Task: estimate the r²SCAN result for IrRuYbGe₂ (I-4m2, #119).
Answer: absorptive part of the interband relative permittivity at 3 eV 10 and absorptive part of the interband relative permittivity at 5 eV 9.4

Q: What does r²SCAN give for CeSi (Pnma, #62)?
A: The absorptive part of the interband relative permittivity at 3 eV is 15 and the absorptive part of the interband relative permittivity at 5 eV is 9.1.